Calculated properties

Calculations on the band of the Mo-N stretch of N bonded to two C and Mo (one mode per cell) at the reacting site after the step O-H* + Mo(NtBu)2(NMe2)2 → O-Mo(NtBu)2(NMe2)* + HNMe2 on OH-terminated α-cristobalite SiO₂(101) with 4.9 single Si-OH groups per nm² (1.6 nm² cell) with r2SCAN+rVV10 (remark: not checked against measurements; the product may have lower forms) yield an IR intensity per cell with the field normal to the surface of 1.8 km/mol.